vdW-DF2 predicts that PtSeTe (P3m1) (at 0.5 GPa) (remark: doubtful: it relaxed to a cell whose proportions differ from the given one's by over 8%) has an average volume per atom of 27 A^3/atom.

r2SCAN meta-GGA gives orthorhombic CaCdAsCl (Pmm2, orthorhombic) (at p = 1 GPa) an average volume per atom of 25 A^3/atom.

PET-MAD-S 1.6 (machine-learned potential) predicts that orthorhombic Mg7PbSe6Te2 (Amm2, orthorhombic) has an average volume per atom of 30 A^3/atom.

PET-OMat-S (machine-learned potential) gives HfTaFe4 (P63mc) an average volume per atom of 13 A^3/atom.